DFT results

compound	system	functional	remark	minimum removal energy over the sites sampled, any ligands coming from the surface [eV]
partially F-substituted Si(111):Cl (one Cl per top Si atom, 7.8 Cl nm⁻² exchanged for F)	removal of one surface atom as SiF(g), surface unit cell of 1.15 nm²	r2SCAN+rVV10	not checked against measurements; an upper bound	6.09